crystal; case; theory; calculated energy gap of the unreacted thin slab including surface states [eV]; calculated thin-slab Eg including surface states after reaction and desorption of any gaseous byproduct [eV]
β-Si3N4(0001) with 6.0 NH2 and 6.0 NH per nm²; "reaction Ta-N-H* + AlCl3 → Ta-N-AlCl2* + HCl (next cycle's ligand exchange; following N-H* + TaCl5 → N-TaCl4* + HCl and then N-TaCl4* + NH3 → N-TaCl3(NH2)* + HCl and then N-TaCl3(NH2)* + NH3 → N-TaCl2(NH2)2* + HCl and then N-TaCl2(NH2)2* + NH3 → N-TaCl(NH2)3* + HCl and then N-TaCl(NH2)3* + NH3 → N-Ta(NH2)4* + HCl; the grafted Ta is bonded to one NH of the surface), 1.50 nm² cell"; r2SCAN+rVV10; 3.38; 3.16